Simulation summary

CH3CH(CH)NCHCNC(CH2)CH2 adsorbed on Ni(111) by rev-vdW-DF2 => nearest surface Ni distance from adsorbate C 1.89 Å, nearest surface Ni distance from adsorbate N 1.90 Å, longest C–C bond in the adsorbed species 1.53 Å, largest C-N bond length inside the adsorbate 1.48 Å